KPrO₂ [R3̄m] was studied in r2SCAN meta-GGA, where its one-dimensional rms displacement of K atoms at 0 K equals 0.060 Å, its one-dimensional rms displacement of Pr atoms at 0 K equals 0.033 Å and its one-dimensional rms displacement of O atoms at 0 K equals 0.060 Å.
Cs₃AlTe₃ [P2₁/c] was studied in r2SCAN+rVV10, where its one-dimensional rms displacement of Cs atoms at 0 K equals 0.055 Å, its one-dimensional rms displacement of Al atoms at 0 K equals 0.056 Å and its one-dimensional rms displacement of Te atoms at 0 K equals 0.048 Å.
DyCrO3 [Pnma] was studied in r2SCAN+U, where its one-dimensional rms displacement of Dy atoms at 0 K equals 0.030 Å, its one-dimensional rms displacement of Cr atoms at 0 K equals 0.034 Å and its one-dimensional rms displacement of O atoms at 0 K equals 0.052 Å.
Within r2SCAN+rVV10, CsTbCdSe₃ [Cmcm] is found to have a one-dimensional rms displacement of Cs atoms at 0 K of 0.050 Å, a one-dimensional rms displacement of Tb atoms at 0 K of 0.037 Å, a one-dimensional rms displacement of Cd atoms at 0 K of 0.044 Å and a one-dimensional rms displacement of Se atoms at 0 K of 0.044 Å.
Within r2SCAN meta-GGA, YMn₂Si₂ [I4/mmm] is found to have a one-dimensional rms displacement of Y atoms at 0 K of 0.036 Å, a one-dimensional rms displacement of Mn atoms at 0 K of 0.039 Å and a one-dimensional rms displacement of Si atoms at 0 K of 0.046 Å.
Within r2SCAN meta-GGA, Na₄Al₃Ge₃O₁₂Br sodalite is found to have a one-dimensional rms displacement of Na atoms at 0 K of 0.069 Å, a one-dimensional rms displacement of Al atoms at 0 K of 0.045 Å, a one-dimensional rms displacement of Ge atoms at 0 K of 0.037 Å, a one-dimensional rms displacement of O atoms at 0 K of 0.061 Å and a one-dimensional rms displacement of Br atoms at 0 K of 0.058 Å.
tungsten sulfoselenide [P3̄m1] was studied in r2SCAN+rVV10, where its one-dimensional rms displacement of W atoms at 0 K equals 0.027 Å, its one-dimensional rms displacement of Se atoms at 0 K equals 0.036 Å and its one-dimensional rms displacement of S atoms at 0 K equals 0.043 Å.
L12 MnZn₃ was studied in r2SCAN meta-GGA, where its one-dimensional rms displacement of Mn atoms at 0 K equals 0.043 Å and its one-dimensional rms displacement of Zn atoms at 0 K equals 0.044 Å.
Within r2SCAN meta-GGA, Nd₂Cu₂O₅ [Pbam] is found to have a one-dimensional rms displacement of Nd atoms at 0 K of 0.033 Å, a one-dimensional rms displacement of Cu atoms at 0 K of 0.038 Å and a one-dimensional rms displacement of O atoms at 0 K of 0.059 Å.
SrAu₃In₃ [Pmmn] was studied in r2SCAN meta-GGA, where its one-dimensional rms displacement of Sr atoms at 0 K equals 0.048 Å, its one-dimensional rms displacement of Au atoms at 0 K equals 0.039 Å and its one-dimensional rms displacement of In atoms at 0 K equals 0.041 Å.
Within r2SCAN+rVV10, BaLa₂Se₄ [I4̄2d] is found to have a one-dimensional rms displacement of Ba atoms at 0 K of 0.037 Å, a one-dimensional rms displacement of La atoms at 0 K of 0.037 Å and a one-dimensional rms displacement of Se atoms at 0 K of 0.043 Å.
Within r2SCAN+rVV10, PtSnS4 [C2/m] is found to have a one-dimensional rms displacement of Pt atoms at 0 K of 0.028 Å, a one-dimensional rms displacement of Sn atoms at 0 K of 0.037 Å and a one-dimensional rms displacement of S atoms at 0 K of 0.047 Å.
Within r2SCAN meta-GGA, FeSi-type manganese monosilicide is found to have a one-dimensional rms displacement of Mn atoms at 0 K of 0.038 Å and a one-dimensional rms displacement of Si atoms at 0 K of 0.048 Å.
Within r2SCAN meta-GGA, Fe₃Ga₄ [C2/m] is found to have a one-dimensional rms displacement of Fe atoms at 0 K of 0.041 Å and a one-dimensional rms displacement of Ga atoms at 0 K of 0.044 Å.
Nb4NiSi [P4/mcc] was studied in r2SCAN meta-GGA, where its one-dimensional rms displacement of Nb atoms at 0 K equals 0.035 Å, its one-dimensional rms displacement of Ni atoms at 0 K equals 0.037 Å and its one-dimensional rms displacement of Si atoms at 0 K equals 0.044 Å.
Sr₂AlO₃F [P4/nmm] was studied in r2SCAN meta-GGA, where its one-dimensional rms displacement of Sr atoms at 0 K equals 0.037 Å, its one-dimensional rms displacement of Al atoms at 0 K equals 0.042 Å, its one-dimensional rms displacement of O atoms at 0 K equals 0.054 Å and its one-dimensional rms displacement of F atoms at 0 K equals 0.070 Å.
Within r2SCAN meta-GGA, YTiGe [I4/mmm] is found to have a one-dimensional rms displacement of Y atoms at 0 K of 0.038 Å, a one-dimensional rms displacement of Ti atoms at 0 K of 0.045 Å and a one-dimensional rms displacement of Ge atoms at 0 K of 0.040 Å.
Ba₄Co₆F₁₉ [C2] was studied in r2SCAN+U, where its one-dimensional rms displacement of Ba atoms at 0 K equals 0.037 Å, its one-dimensional rms displacement of Co atoms at 0 K equals 0.044 Å and its one-dimensional rms displacement of F atoms at 0 K equals 0.064 Å.
Within r2SCAN+rVV10, Rb₂Ge₂S₅ [C2/c] is found to have a one-dimensional rms displacement of Rb atoms at 0 K of 0.059 Å, a one-dimensional rms displacement of Ge atoms at 0 K of 0.046 Å and a one-dimensional rms displacement of S atoms at 0 K of 0.062 Å.
Within r2SCAN meta-GGA, tricalcium tungstate [R3̄] is found to have a one-dimensional rms displacement of Ca atoms at 0 K of 0.045 Å, a one-dimensional rms displacement of W atoms at 0 K of 0.028 Å and a one-dimensional rms displacement of O atoms at 0 K of 0.056 Å.
EuCdB5O10 [P21/c] was studied in r2SCAN meta-GGA, where its one-dimensional rms displacement of Eu atoms at 0 K equals 0.033 Å, its one-dimensional rms displacement of Cd atoms at 0 K equals 0.037 Å, its one-dimensional rms displacement of B atoms at 0 K equals 0.050 Å and its one-dimensional rms displacement of O atoms at 0 K equals 0.053 Å.
Within r2SCAN meta-GGA, CaAuAl [Pnma] is found to have a one-dimensional rms displacement of Ca atoms at 0 K of 0.052 Å, a one-dimensional rms displacement of Au atoms at 0 K of 0.035 Å and a one-dimensional rms displacement of Al atoms at 0 K of 0.056 Å.
Within r2SCAN+rVV10, Ag₂HgGeTe₄ [I4̄] is found to have a one-dimensional rms displacement of Ag atoms at 0 K of 0.055 Å, a one-dimensional rms displacement of Hg atoms at 0 K of 0.049 Å, a one-dimensional rms displacement of Ge atoms at 0 K of 0.045 Å and a one-dimensional rms displacement of Te atoms at 0 K of 0.044 Å.
Within r2SCAN meta-GGA, CaBi(BO₃)₂ [R3̄] is found to have a one-dimensional rms displacement of Ca atoms at 0 K of 0.048 Å, a one-dimensional rms displacement of Bi atoms at 0 K of 0.030 Å, a one-dimensional rms displacement of B atoms at 0 K of 0.054 Å and a one-dimensional rms displacement of O atoms at 0 K of 0.062 Å.
BaMg(SO₄)₂ [R3̄] was studied in r2SCAN meta-GGA, where its one-dimensional rms displacement of Ba atoms at 0 K equals 0.040 Å, its one-dimensional rms displacement of Mg atoms at 0 K equals 0.052 Å, its one-dimensional rms displacement of S atoms at 0 K equals 0.041 Å and its one-dimensional rms displacement of O atoms at 0 K equals 0.061 Å.
Within r2SCAN meta-GGA, InGaS₃ [P6₁] is found to have a one-dimensional rms displacement of In atoms at 0 K of 0.042 Å, a one-dimensional rms displacement of Ga atoms at 0 K of 0.045 Å and a one-dimensional rms displacement of S atoms at 0 K of 0.053 Å.
Within r2SCAN meta-GGA, ScCuSi [P6̄2m] is found to have a one-dimensional rms displacement of Sc atoms at 0 K of 0.043 Å, a one-dimensional rms displacement of Cu atoms at 0 K of 0.044 Å and a one-dimensional rms displacement of Si atoms at 0 K of 0.047 Å.
Within r2SCAN+rVV10, Y₃In₃HfSe₈ [R3̄m] is found to have a one-dimensional rms displacement of Y atoms at 0 K of 0.041 Å, a one-dimensional rms displacement of In atoms at 0 K of 0.055 Å, a one-dimensional rms displacement of Hf atoms at 0 K of 0.035 Å and a one-dimensional rms displacement of Se atoms at 0 K of 0.044 Å.
L10 PdZn was studied in r2SCAN meta-GGA, where its one-dimensional rms displacement of Pd atoms at 0 K equals 0.037 Å and its one-dimensional rms displacement of Zn atoms at 0 K equals 0.043 Å.
LaTeF [P63/mmc] was studied in r2SCAN meta-GGA, where its one-dimensional rms displacement of La atoms at 0 K equals 0.036 Å, its one-dimensional rms displacement of Te atoms at 0 K equals 0.039 Å and its one-dimensional rms displacement of F atoms at 0 K equals 0.063 Å.
NiSnSbO6 [C2/c] was studied in r2SCAN+U, where its one-dimensional rms displacement of Ni atoms at 0 K equals 0.045 Å, its one-dimensional rms displacement of Sn atoms at 0 K equals 0.032 Å, its one-dimensional rms displacement of Sb atoms at 0 K equals 0.030 Å and its one-dimensional rms displacement of O atoms at 0 K equals 0.054 Å.
Within r2SCAN meta-GGA, RuIr₃O₈ [Immm] is found to have a one-dimensional rms displacement of Ru atoms at 0 K of 0.027 Å, a one-dimensional rms displacement of Ir atoms at 0 K of 0.023 Å and a one-dimensional rms displacement of O atoms at 0 K of 0.048 Å.